Hf3ZrTa4Nb8 [Pm-3m, #221] by DFT (PBEsol) → formation enthalpy 0.06 eV atom⁻¹
Be2Si8C9 [P3m1, #156] by DFT (r2SCAN) → formation enthalpy -0.22 eV atom⁻¹
ZrRuOsSn [F-43m, #216] by r2SCAN+rVV10 → formation enthalpy -0.49 eV atom⁻¹
orthorhombic Mo2C by DFT (r2SCAN) → formation enthalpy -0.13 eV atom⁻¹ [observed: formation enthalpy = -52.3 kJ/mol (orthorhombic, 298 K)]